DFT results

DFT-r2SCAN gives Na2BrI (space group R-3m, no. 166) a calculated smallest direct gap of 4.047 eV.
PET-OMAD-S (machine-learned potential) gives Ga2Al2AsSb3 (space group Fmm2) (Amm2 order) a bulk modulus of 54 GPa.
DFT-PBEsol predicts that Sb2S3 (space group R-3c) (remark: doubtful: it relaxed to a cell whose proportions differ from the given one's by over 8%) has an energy of formation of -0.22 eV per atom. As measured, Sb2S3 (amorphous) has a formation enthalpy of -35.2 kcal/mol (298 K, orange form).
DFT-PBEsol predicts that 10H-ZnS (space group P6_3mc, no. 186) has a hole mass (harmonic mean over directions) of 0.388 m_e. Experimentally, ZnS (phase not stated) has a hole mass of 0.59 m_e.
DFT-r2SCAN predicts that Sc3TiAl2O9 (space group P-3m1, no. 164) has an energy of formation of -3.16 eV per atom.
GFN1-xTB (tight binding) gives Ge3Si5 (space group Pmm2, no. 25) a volume of 22.8 Å³ per atom.
optB88-vdW gives SrCd2Au2Al2 (space group R-3m, no. 166) a volume of 22.8 Å³ per atom.
DFT-HSE06 gives PbBeSTe (space group I-4m2, no. 119) an energy of formation of -0.14 eV per atom.